DFT results

LDA predicts that GeMg₂O₆Sn (#146) has an a of 5.087 angstrom, a unit-cell edge length c of 13.69 angstrom, a mass per unit volume of 5.455 g/cc, an average nearest-neighbor distance ⟨dNN⟩ of 1.941 angstrom, a shortest O–neighbor distance in the first coordination shell of 1.866 angstrom and a distance from oxygen to the furthest atom in its first coordination sphere of 2.174 angstrom.
PBEsol gives CN₃Nb₂Ta₂ (#8) (-1.5% uniaxial strain along [100]) a DOS within ~0.2 eV of EF of 0.316 states/eV per atom.